First-principles data

CoCu(11-20) slab in P-6m2, d_slab = 6.1 Å by RPBE (remark: doubtful: it includes the strain energy of another functional's geometry) -> E_surf 1.65 J/m^2
Ta in Im-3m by PBE -> DOS within ~0.4 eV of EF 1.310 states/eV per atom
cubic BAs in F-43m, (110) surface, 8.5 Å film by PET-OMAD-S+D3(BJ) (machine-learned potential) -> E_surf 2.06 J/m^2
bcc In(111) slab, d_slab = 6.4 Å by PBE (remark: doubtful: it includes the strain energy of another functional's geometry) -> E_surf 0.33 J/m^2; vs expt.: In (I4/mmm): mean surface energy 0.63 J/m² (generally measured just below the melting point)
ZrO2(100) slab in P42/nmc, d_slab = 7.1 Å by LDA -> E_surf 1.39 J/m^2; vs expt.: ZrO2 (tetragonal, P42/nmc): mean surface energy 0.9 J/m² (powder, nanostructure, surface enthalpy, nanocrystalline, area from XRD crystallite size, oxide melt solution calorimetry)
thortveitite-type Cd2As2O7, nitrogen incorporated on the oxygen sublattice (site 2 of 3), 1 out of 21 by HSE06@PBE -> theoretical energy gap between occupied and unoccupied states 2.079 eV, total magnetic moment per cell 1 μB, maximum spin magnetic moment on a single atom 0.261 μB
rammelsbergite (NiAs2) in Pnnm by LAK -> DOS within ~0.4 eV of EF 0.303 states/eV per atom
ordered Hf0.5Zr0.5O2(001) slab in P21, d_slab = 15.8 Å by PBE -> EA 1.64 eV
ordered Hf0.5Zr0.5S2, freestanding sheet by PBE -> E_vac − E_VBM 6.33 eV
InI in Cmcm, (001) surface, 7.0 Å film by LDA (remark: doubtful: it includes the strain energy of another functional's geometry) -> E_surf 0.25 J/m^2
ScAg2Al in Fm-3m, neutral aluminum vacancy, 32-atom simulation cell by PBEsol -> DOS within ~0.4 eV of EF 0.440 states/eV per atom
tetragonal LiH2N, neutral nitrogen vacancy, 32-atom simulation cell by PBEsol -> total magnetic moment per cell 1 μB, maximum spin magnetic moment on a single atom 0.030 μB
ordered LaSe0.75S0.25 in Pm-3m, nitrogen incorporated on the sulfur sublattice, 1 out of 4 by PBE -> DOS within ~0.4 eV of EF 0.596 states/eV per atom
HgSO4 in Pmn21, freestanding sheet, 2 ML by r²SCAN+rVV10 -> EA 4.95 eV
ThRh2Si2(100) slab in I4/mmm, d_slab = 4.1 Å by r²SCAN+SOC -> DOS within ~0.2 eV of EF 0.854 states/eV per atom
ordered In0.8Ga0.2P0.6As0.4 in Cm, neutral phosphorus self-interstitial, 30-atom simulation cell by PBEsol (remark: doubtful: the moment doesn't fit the electron count, so bands are partly filled on this k-mesh) -> theoretical energy gap between occupied and unoccupied states 0.000 eV
MgSiO3 ilmenite(11-20) slab, d_slab = 9.4 Å by HSE06@PBE -> theoretical lowest direct band-gap energy E_dir 5.588 eV; vs expt.: bulk MgSiO3 (enstatite, Pbca): band gap 8.8 eV (300 K, normal-incidence specular reflectance)
ordered YSc0.5In0.5N2 in Pmmm, neutral scandium-on-yttrium antisite defect, 32-atom simulation cell by PBE -> average outward breathing displacement of the defect's nearest neighbours -0.064 Å, largest displacement of a host atom 0.068 Å
NaGaTe2(101) slab in I4/mcm, d_slab = 10.4 Å by r2SCAN -> theoretical lowest direct band-gap energy E_dir 1.344 eV
Sc2AlN3(001) slab in I4/mmm, d_slab = 19.6 Å by SevenNet-l3i5 (machine-learned potential) -> E_surf 0.79 J/m^2
AlGaN2 in P4/mmm by PBE (remark: doubtful: it includes the strain energy of another functional's geometry) -> excess enthalpy over a mechanical mixture of Fm-3m AlN and Fm-3m GaN 38.57 meV atom⁻¹
rutile-type SiO2(110) slab, d_slab = 6.0 Å by HSE06@PBE -> EA 3.45 eV; vs expt.: SiO2 (phase not stated): electron affinity 0.9 eV
Si2CGe in Pmn21, indium incorporated on the silicon sublattice (3-fold site), 12.5% In-doped by PBEsol -> a-axis lattice constant 3.404 Å, b-axis length 7.221 Å, c lattice constant 5.070 Å, average nearest-neighbor distance at the 3-coordinate dopant site 2.218 Å, atomic volume change ΔΩ/Ω0 5.307 %
TiTaC in P3m1 by optB88-vdW -> DOS within ~0.2 eV of EF 0.958 states/eV per atom, average Fermi velocity 2.679 10⁵ m/s